As1 Ge1 P1 Zn1 (Cc, #9) by r2SCANh → E_f -0.27 eV atom⁻¹
Li1 Sc3 Se4 (I4/mmm, #139) by HSE06 hybrid DFT → calculated electronic band gap 0.00 eV
Be7 Cu4 Ni1 (R-3m, #166) by r2SCAN meta-GGA → cell volume per atom 9.2 Å3/atom
half-Heusler LiMgP (F-43m, #216) by r2SCAN meta-GGA → volumetric mass density 1.92 g/cm³, energy relative to the most stable decomposition products -89 meV/atom, cohesive energy of the solid 3.13 eV atom⁻¹
antiperovskite Sc3InB, nonmagnetic calculation by r2SCAN meta-GGA → volumetric mass density 4.22 g/cm³, cohesive energy of the solid 4.62 eV atom⁻¹, D(E_F) 0.835 per eV per atom
KCu4Se3 (P4/mmm), spin-orbit: if heavy by r2SCAN meta-GGA → ρ_el-ph (T = 300 K, lowest-resistivity direction) 60.62 μΩ cm, ratio of the resistivity along the least conductive direction to that along the most conductive 4.47, r2SCAN Ziman electron-phonon resistivity at 77 K, SOC-corrected where applicable 17.78 μΩ cm, d ln ρ_e-ph/dT at T = 300 K (r2SCAN, SOC-corrected where applicable) 0.343 % per K, Drude relaxation time at 300 K (r2SCAN, with any spin-orbit correction) 11.7 fs, Drude plasma frequency from r2SCAN, SOC-corrected where applicable 2.26 eV
thallium indium disulfide (P6_3/mmc, #194) by r2SCAN meta-GGA → E_f -0.70 eV atom⁻¹
nitrogen trifluoride (Pa-3, #205) by rev-vdW-DF2 → total magnetic moment per atom 0.00 μ_B/atom